Simulation summary

Q: What does harmonic transition-state theory on rev-vdW-DF2 give for the formation of HCl* and OH* from H2O* and Cl* on Si-terminated MoSi2(10-11) (hexagonal phase) (remark: this method missed its lab check on barriers)?
A: The 200 °C forward rate constant per site at unit coverages, log10(k/s⁻¹) is 8.4, the 300 °C forward rate constant per site at unit coverages, log10(k/s⁻¹) is 9.1, the 400 °C forward rate constant per site at unit coverages, log10(k/s⁻¹) is 9.5 and the log10 of the reverse rate constant in s⁻¹ at 300 °C, per site at unit coverages is 10.1.

Task: estimate the harmonic transition-state theory on r2SCAN+rVV10//rev-vdW-DF2 result for SiH3SiHSiH3(ads) → SiH3SiH(ads) + SiH3(ads) on ZrSi2(021) (Si termination, axis order c < a < b) (remark: the same calculation in rev-vdW-DF2 missed its lab check on barriers; an earlier saddle may be higher).
Answer: log10 of the rate constant of the forward reaction in s⁻¹ at 200 °C 8.6, log10 of the rate constant of the forward reaction in s⁻¹ at 300 °C 9.3 and log10 of the rate constant of the forward reaction in s⁻¹ at 400 °C 9.8

Task: estimate the harmonic transition-state theory on RPBE//rev-vdW-DF2 result for the reaction Al(EtCp)Cl* → Al(EtCp)* + Cl* on Al/Co-terminated CoAl(110) (remark: the barrier may be too low, as DFT didn't follow the whole path).
Answer: log10 of the rate constant of the forward reaction in s⁻¹ at 200 °C -0.5, log10 of the rate constant of the forward reaction in s⁻¹ at 300 °C 1.8, log10 of the rate constant of the forward reaction in s⁻¹ at 400 °C 3.3 and log10 of the reverse rate constant in s⁻¹ at 300 °C, per site at unit coverages -0.9

Task: estimate the harmonic transition-state theory on optB88-vdW//rev-vdW-DF2 result for the formation of adsorbed 1,3-cyclohexadiene and H* from cyclo[CH2CH2CH2CHCHCH]* on Ir(211) (chd: 1,3-cyclohexadiene) (remark: the same calculation in rev-vdW-DF2 missed its lab check on barriers).
Answer: log10 of the rate constant of the forward reaction in s⁻¹ at 200 °C 8.6, log10 of the rate constant of the forward reaction in s⁻¹ at 300 °C 9.3, log10 of the rate constant of the forward reaction in s⁻¹ at 400 °C 9.8 and log10 of the reverse rate constant in s⁻¹ at 300 °C, per site at unit coverages 4.2

Task: estimate the harmonic transition-state theory on optB88-vdW//rev-vdW-DF2 result for the elementary step *SiI2N(C(CH3)(NCH(CH3)2))(CH(CH3)2) → *SiI2 + *iPr-amd on the Si termination of CoSi2(111) (iPr-amd: N,N'-diisopropylacetamidinate) (remark: the same calculation in rev-vdW-DF2 missed its lab check on barriers).
Answer: log10 of the rate constant of the forward reaction in s⁻¹ at 200 °C 3.5, log10 of the rate constant of the forward reaction in s⁻¹ at 300 °C 5.1, log10 of the rate constant of the forward reaction in s⁻¹ at 400 °C 6.3 and log10 of the reverse rate constant in s⁻¹ at 300 °C, per site at unit coverages 4.0

Task: estimate the harmonic transition-state theory on optB88-vdW//rev-vdW-DF2 result for the reaction RhCp(CO)2* → Rh(CO)2* + (Cp)* on Rh(111) precovered with 5.1 H per nm² (1.57 nm² cell) (remark: the same calculation in rev-vdW-DF2 missed its lab check on clean surfaces' barriers; only an estimate, as no saddle converged; may be too fast, as any rise to the separated fragments isn't counted; DFT didn't follow the whole path).
Answer: log10 of the rate constant of the forward reaction in s⁻¹ at 200 °C 7.4, log10 of the rate constant of the forward reaction in s⁻¹ at 300 °C 8.3, log10 of the rate constant of the forward reaction in s⁻¹ at 400 °C 9.0 and common logarithm of the reaction probability per surface collision from the gas phase at 300 °C, layer blocking not included 0.0

Q: What does harmonic transition-state theory on optB88-vdW//rev-vdW-DF2 give for WCl5* dissociation to WCl4* + Cl* over Si-precovered, Si-terminated tetragonal WSi2(112) (14.5 adatoms/nm²) (1.24 nm² cell) (remark: the same calculation in rev-vdW-DF2 missed its lab check on clean surfaces' barriers; the search may have missed a lower arrangement of the layer)?
A: The log10 of the rate constant of the forward reaction in s⁻¹ at 200 °C is 11.0, the log10 of the rate constant of the forward reaction in s⁻¹ at 300 °C is 11.4, the log10 of the rate constant of the forward reaction in s⁻¹ at 400 °C is 11.6 and the log10 of the reaction probability per gas-surface collision at 300 °C is 0.0.

Q: What does harmonic transition-state theory on rev-vdW-DF2 give for CH2CCH2* + O* -> CH2CCH* + OH* on Mo (321) (remark: this method missed its lab check on barriers)?
A: The 200 °C forward rate constant per site at unit coverages, log10(k/s⁻¹) is 2.0, the 300 °C forward rate constant per site at unit coverages, log10(k/s⁻¹) is 4.0, the 400 °C forward rate constant per site at unit coverages, log10(k/s⁻¹) is 5.3 and the log10 of the reverse rate constant in s⁻¹ at 300 °C, per site at unit coverages is 3.8.

Task: estimate the harmonic transition-state theory on rev-vdW-DF2 result for the reaction SiH2F2* → SiHF2* + H* on W(110) (remark: this method missed its lab check on barriers; it probably has a faster way to split).
Answer: log10 of the rate constant of the forward reaction in s⁻¹ at 200 °C 12.5, log10 of the rate constant of the forward reaction in s⁻¹ at 300 °C 12.6, log10 of the rate constant of the forward reaction in s⁻¹ at 400 °C 12.7, log10 of the reverse rate constant in s⁻¹ at 300 °C, per site at unit coverages 11.0 and log10 of the reaction probability per gas-surface collision at 300 °C 0.0

Task: estimate the harmonic transition-state theory on optB88-vdW//rev-vdW-DF2 result for the reaction Ru(EtCp)(dmpd)* → Ru(CH3C(CH)CHC(CH2)CH3)(EtCp)* + H* on Ru(0001) precovered with 3.8 NH per nm² (1.59 nm² cell, dmpd: 2,4-dimethylpentadienyl) (remark: the same calculation in rev-vdW-DF2 missed its lab check on clean surfaces' barriers; may be too fast, as any rise to the separated fragments isn't counted).
Answer: log10 of the rate constant of the forward reaction in s⁻¹ at 200 °C 6.0, log10 of the rate constant of the forward reaction in s⁻¹ at 300 °C 7.2 and log10 of the rate constant of the forward reaction in s⁻¹ at 400 °C 8.0

Task: estimate the harmonic transition-state theory on optB88-vdW//rev-vdW-DF2 result for the bond-breaking step Al(CH3CH(CH2)CH3)Br2_ads → Al(CH3CH(CH2)CH3)Br_ads + Br_ads on the Al/Sc-terminated Al3Sc(111) slab (remark: the same calculation in rev-vdW-DF2 missed its lab check on barriers).
Answer: log10 of the rate constant of the forward reaction in s⁻¹ at 200 °C 11.5, log10 of the rate constant of the forward reaction in s⁻¹ at 300 °C 11.6, log10 of the rate constant of the forward reaction in s⁻¹ at 400 °C 11.7, log10 of the reverse rate constant in s⁻¹ at 300 °C, per site at unit coverages 10.3 and log10 of the reaction probability per gas-surface collision at 300 °C 0.0

Task: estimate the harmonic transition-state theory on optB88-vdW//rev-vdW-DF2 result for the reaction Ti(CH3)2Cp2* → Ti(cyclo[CCHCHCHCH])(CH3)2(Cp)* + H* on Si-terminated C54-TiSi2(111) precovered with 17.6 Ti per nm² (1.82 nm² cell) (remark: the same calculation in rev-vdW-DF2 missed its lab check on clean surfaces' barriers; the program warned about an electronic state; it may split as it lands; the barrier may be too low, as DFT didn't follow the whole path; may be too fast, as any rise to the separated fragments isn't counted).
Answer: log10 of the rate constant of the forward reaction in s⁻¹ at 200 °C 13.0, log10 of the rate constant of the forward reaction in s⁻¹ at 300 °C 13.1 and log10 of the rate constant of the forward reaction in s⁻¹ at 400 °C 13.1

Q: What does harmonic transition-state theory on optB88-vdW//rev-vdW-DF2 give for the reaction TiI4* + AlH3* → AlH3I* + TiI3* on Al-terminated Al3Ti(110) (remark: the same calculation in rev-vdW-DF2 missed its lab check on barriers; no saddle was found on the path)?
A: The 200 °C forward rate constant per site at unit coverages, log10(k/s⁻¹) is 7.8, the 300 °C forward rate constant per site at unit coverages, log10(k/s⁻¹) is 8.9, the 400 °C forward rate constant per site at unit coverages, log10(k/s⁻¹) is 9.7 and the log10 of the reverse rate constant in s⁻¹ at 300 °C, per site at unit coverages is 7.9.

Q: What does harmonic transition-state theory on optB88-vdW//rev-vdW-DF2 give for the elementary step SiH2N(CH3)2* → SiHN(CH3)2* + H* on the Si-terminated (011) surface of MnP-type RhSi (axes b < a < c) (remark: the same calculation in rev-vdW-DF2 missed its lab check on barriers)?
A: The log10 of the rate constant of the forward reaction in s⁻¹ at 200 °C is 7.8, the log10 of the rate constant of the forward reaction in s⁻¹ at 300 °C is 8.8, the log10 of the rate constant of the forward reaction in s⁻¹ at 400 °C is 9.5 and the log10 of the reverse rate constant in s⁻¹ at 300 °C, per site at unit coverages is 8.8.

Q: What does harmonic transition-state theory on r2SCAN+rVV10//rev-vdW-DF2 give for Ti(CH3)Cl3(ads) → TiCl3(ads) + CH3(ads) on γ-TiAl(110) with Al termination (remark: the same calculation in rev-vdW-DF2 missed its lab check on barriers; the slab's lower magnetic state isn't used)?
A: The log10 of the rate constant of the forward reaction in s⁻¹ at 200 °C is 6.0, the log10 of the rate constant of the forward reaction in s⁻¹ at 300 °C is 7.4, the log10 of the rate constant of the forward reaction in s⁻¹ at 400 °C is 8.4 and the log10 of the reaction probability per gas-surface collision at 300 °C is 0.0.

Q: What does harmonic transition-state theory on RPBE//rev-vdW-DF2 give for the reaction TaCl2* + H* → TaCl* + HCl* on Al-terminated Al3Ta(110) (remark: only an estimate, as no saddle converged)?
A: The 200 °C forward rate constant per site at unit coverages, log10(k/s⁻¹) is -5.0, the 300 °C forward rate constant per site at unit coverages, log10(k/s⁻¹) is -1.6, the 400 °C forward rate constant per site at unit coverages, log10(k/s⁻¹) is 0.7 and the log10 of the reverse rate constant in s⁻¹ at 300 °C, per site at unit coverages is 9.6.

Q: What does harmonic transition-state theory on RPBE//rev-vdW-DF2 give for the reaction CH3C(CH)CH3* → CH3C(C)CH3* + H* on Mo/N-terminated β-Mo2N(001)?
A: The log10 of the rate constant of the forward reaction in s⁻¹ at 200 °C is 11.8, the log10 of the rate constant of the forward reaction in s⁻¹ at 300 °C is 12.1, the log10 of the rate constant of the forward reaction in s⁻¹ at 400 °C is 12.3 and the log10 of the reverse rate constant in s⁻¹ at 300 °C, per site at unit coverages is 5.9.

Q: What does harmonic transition-state theory on RPBE//rev-vdW-DF2 give for dissociation of adsorbed SiH2OC(CH3)(CHC(CH3)(O)) into acac* and SiH2* on Cu(111) (acac: acetylacetonate)?
A: The log10 of the rate constant of the forward reaction in s⁻¹ at 200 °C is 2.6, the log10 of the rate constant of the forward reaction in s⁻¹ at 300 °C is 4.3, the log10 of the rate constant of the forward reaction in s⁻¹ at 400 °C is 5.5 and the log10 of the reverse rate constant in s⁻¹ at 300 °C, per site at unit coverages is 9.4.

Q: What does harmonic transition-state theory on optB88-vdW//rev-vdW-DF2 give for the reaction NO* → N* + O* on N-terminated ε-TaN(10-11) (remark: the same calculation in rev-vdW-DF2 missed its lab check on barriers)?
A: The log10 of the rate constant of the forward reaction in s⁻¹ at 200 °C is 10.7, the log10 of the rate constant of the forward reaction in s⁻¹ at 300 °C is 11.2, the log10 of the rate constant of the forward reaction in s⁻¹ at 400 °C is 11.5 and the log10 of the reverse rate constant in s⁻¹ at 300 °C, per site at unit coverages is -14.6.

Q: What does harmonic transition-state theory on rev-vdW-DF2 give for SiH2N(C(CH3)(NCH(CH3)2))(CH(CH3)2)* → iPr-amd* + SiH2* on Co(0001) (iPr-amd: N,N'-diisopropylacetamidinate) (remark: this method missed its lab check on barriers; the barrier may be far too high, as the path may not begin at the reactant's lowest pose; further bonds break past the saddle)?
A: The log10 of the rate constant of the forward reaction in s⁻¹ at 200 °C is 0.7, the log10 of the rate constant of the forward reaction in s⁻¹ at 300 °C is 2.6, the log10 of the rate constant of the forward reaction in s⁻¹ at 400 °C is 4.0 and the log10 of the reverse rate constant in s⁻¹ at 300 °C, per site at unit coverages is 1.5.

Task: estimate the harmonic transition-state theory on optB88-vdW//rev-vdW-DF2 result for decomposition of adsorbed CCCCC to adsorbed CCCC and adsorbed atomic carbon on Co/Si-terminated CoSi(100) (remark: the same calculation in rev-vdW-DF2 missed its lab check on barriers; the saddle has no imaginary mode on a rigid slab; the barrier may be too low, as DFT didn't follow the whole path).
Answer: log10 of the rate constant of the forward reaction in s⁻¹ at 200 °C -3.0, log10 of the rate constant of the forward reaction in s⁻¹ at 300 °C -0.2 and log10 of the rate constant of the forward reaction in s⁻¹ at 400 °C 1.7

Q: What does harmonic transition-state theory on optB88-vdW//rev-vdW-DF2 give for CHCHO* dissociation into HCO* and CH* on Pt(111) (remark: the same calculation in rev-vdW-DF2 missed its lab check on barriers)?
A: The log10 of the rate constant of the forward reaction in s⁻¹ at 200 °C is 3.8, the log10 of the rate constant of the forward reaction in s⁻¹ at 300 °C is 5.4, the log10 of the rate constant of the forward reaction in s⁻¹ at 400 °C is 6.5 and the log10 of the reverse rate constant in s⁻¹ at 300 °C, per site at unit coverages is -1.1.

Task: estimate the harmonic transition-state theory on r2SCAN+rVV10//rev-vdW-DF2 result for decomposition of surface-bound CH3CH2C to CH3CHC* and H* on Ru/Si-terminated CsCl-type RuSi (110) (remark: the same calculation in rev-vdW-DF2 missed its lab check on barriers).
Answer: log10 of the rate constant of the forward reaction in s⁻¹ at 200 °C 10.4, log10 of the rate constant of the forward reaction in s⁻¹ at 300 °C 10.8, log10 of the rate constant of the forward reaction in s⁻¹ at 400 °C 11.1 and log10 of the reverse rate constant in s⁻¹ at 300 °C, per site at unit coverages 9.5

Task: estimate the harmonic transition-state theory on rev-vdW-DF2 result for dissociation of adsorbed SiCl2CH2CHCH2 into adsorbed SiClCH2CHCH2 and an adsorbed Cl atom on Si-terminated IrSi(011) (axes b < a < c) (remark: this method missed its lab check on barriers; no saddle was found on the path).
Answer: log10 of the rate constant of the forward reaction in s⁻¹ at 200 °C 13.0, log10 of the rate constant of the forward reaction in s⁻¹ at 300 °C 13.1, log10 of the rate constant of the forward reaction in s⁻¹ at 400 °C 13.1 and log10 of the reverse rate constant in s⁻¹ at 300 °C, per site at unit coverages 8.2